Computed values

HSE run on SrP2O6 (P21/c), (011) surface, ending in half a plane of O over O, PO, half a plane of O and O, from the bulk band edges finished: electron affinity = 3.16 eV
r²SCAN+rVV10 run on IO2F (P212121), (001) slab, outermost layer O, subsurface F, from the bulk band edges finished: electron affinity = 5.70 eV
HSE run on Bi2S3 (R-3m), (0001) surface, ending in S over Bi, from the bulk band edges finished: electron affinity = 5.25 eV
r²SCAN+U run on ordered Ba0.5Ca0.5Fe2O4 (P-31m), (0001) slab, outermost layer half a plane of BaO2, subsurface 2 Fe, from the bulk band edges finished: electron affinity = 2.05 eV
r²SCAN run on Mg(ClO4)2 (P21/c), (001) slab, outermost layer half a plane of O, subsurface half a plane of O, half a plane of Cl, half a plane of O, half a plane of O and Mg, from the bulk band edges finished: electron affinity = 2.68 eV
r²SCAN run on ordered ZnSn0.5Si0.5P2 (I-4), (101) slab, outermost layer Zn, subsurface P, from the bulk band edges finished: electron affinity = 3.78 eV
r²SCAN run on Ca2WO5 (C2), (100) slab, outermost layer O, subsurface Ca, from the bulk band edges finished: electron affinity = 1.75 eV
HSE run on CuAl2AsSe2 (I-4m2), (100) slab, outermost layer CuAl2AsSe2, subsurface CuAl2AsSe2, from the bulk band edges finished: electron affinity = 3.84 eV
r²SCAN run on tetragonal Ru2Ge3, (100) slab, outermost layer half a plane of Ge, subsurface Ge and 2 Ru, from the bulk band edges finished: electron affinity = 4.09 eV
r²SCAN+U run on Sr2NbMoO6 (C2/m), (100) slab, outermost layer Sr2O2, subsurface 2 O, from the bulk band edges finished: electron affinity = 0.89 eV
r²SCAN+rVV10 run on Cd3BeSe4 (P-43m), (110) surface, ending in Se over 2 Cd, from the bulk band edges finished: electron affinity = 4.38 eV
HSE run on shimazakiite-4O (Ca2B2O5), (100) slab, outermost layer CaO2 (out of Ca2BO4), subsurface B, half a plane of O, BO (out of Ca2BO4), Ca2O3 (out of Ca2BO4), B, half a plane of O, CaBO2 (out of Ca2BO4) and Ca2BO4, from the bulk band edges finished: electron affinity = 0.09 eV